{"compound": "LuBe2B6", "space_group": "Immm", "method": "a learned potential, Reuss's bound at 300 K, on a structure that the potential relaxed and DFT didn't", "bulk modulus in the Reuss approximation at 300 K computed with a machine-learned force field [GPa]": 168.7}
{"compound": "Ti4CO2N", "space_group": "R-3m", "method": "PET-OMat, Reuss's bound at 300 K (on a structure that the potential relaxed and DFT didn't)", "bulk modulus in the Reuss approximation at 300 K computed with a machine-learned force field [GPa]": 210}
{"compound": "CaAgPb", "space_group": "P-62m", "method": "PET-OMAD, Reuss's bound at 300 K (on a structure that the potential relaxed and DFT didn't)", "bulk modulus in the Reuss approximation at 300 K computed with a machine-learned force field [GPa]": 58}
{"compound": "TbPdIn", "space_group": "P-62m", "method": "a learned potential, Reuss's bound at 300 K, on a structure that the potential relaxed and DFT didn't", "bulk modulus in the Reuss approximation at 300 K computed with a machine-learned force field [GPa]": 94.8}
{"compound": "Li3In", "space_group": "Fm-3m", "method": "a learned potential, Reuss's bound at 300 K, on a structure that the potential relaxed and DFT didn't", "bulk modulus in the Reuss approximation at 300 K computed with a machine-learned force field [GPa]": 22.6}
{"compound": "Ir4Zn3Ge", "space_group": "Im-3m", "method": "a learned potential, Reuss's bound at 300 K, on a structure that the potential relaxed and DFT didn't", "bulk modulus in the Reuss approximation at 300 K computed with a machine-learned force field [GPa]": 226.5}
{"compound": "Cr2Ni3B4", "space_group": "Immm", "method": "a learned potential, Reuss's bound at 300 K, on a structure that the potential relaxed and DFT didn't", "bulk modulus in the Reuss approximation at 300 K computed with a machine-learned force field [GPa]": 228.7}
{"compound": "NdBO3", "space_group": "Pnma", "method": "a learned potential, Reuss's bound at 300 K, on a structure that the potential relaxed and DFT didn't", "bulk modulus in the Reuss approximation at 300 K computed with a machine-learned force field [GPa]": 115.3}